Simulation summary

With r²SCAN, we obtain for an In atom (with a share of the trapped electrons; neighbours O at 2.10, 2.21, 2.22 and 2.64 Å; nearest metal Zn at 2.60 Å; 1.75 Å from the defect) at an O vacancy holding one H (charge -1; as H on metal; the missing O was bonded to 2 Ga and 1 Zn; nearest metals In at 1.8 Å, Zn at 2.1 Å, Ga at 2.7 Å, In at 3.0 Å and Ga at 3.1 Å) in amorphous In-Ga-Zn oxide (In:Ga:Zn = 1:1:2) (remark: such values missed their lab check, which had only other elements; a learned potential made the glass; it may ionize in a larger cell; metals trap two of the electrons, and in HSE06 such forms are almost never as stable as charge +1; the sign means little, as η is near 1) a ¹¹⁵In quadrupolar coupling constant C_Q of -306 MHz and an electric field gradient asymmetry parameter of 0.96.

Calculations on an In atom (bonded to 4 O at 2.05 to 2.12 Å) in amorphous In-Ga oxide (In:Ga = 1:2) (defect-free, quenched sample 1) with HSE06 on r²SCAN geometries (remark: such values missed their lab check, which had only other elements; a learned potential made the glass) yield a ¹¹⁵In quadrupolar coupling constant C_Q of -254 MHz.

Calculations on an In atom (bonded to 5 O at 2.06 to 2.16 Å) in amorphous indium zinc oxide with an atomic In:Zn ratio of 5:1 (defect-free, melt-quenched sample 2) with HSE06 on r²SCAN geometries (remark: such values missed their lab check, which had only other elements; a learned potential made the glass) yield a ¹¹⁵In quadrupolar coupling constant C_Q of -63 MHz.

With LAK on r²SCAN geometries, we obtain for an In atom (bonded to 5 O; to 6 O without the defect; 2.51 Å from the defect) at an O vacancy (charge +2; the missing O was bonded to 1 In, 1 Ga and 2 Zn; nearest metals Zn at 2.2 Å, In at 2.5 Å, Ga at 2.7 Å, Zn at 3.0 Å and In at 3.5 Å) in non-crystalline InGaZnO₄ formed by cooling at 3 kelvin per picosecond (remark: such values missed their lab check, which had only other elements; a learned potential made the glass; includes a lasting rearrangement of the glass) a ¹¹⁵In quadrupolar coupling constant C_Q of -342 MHz.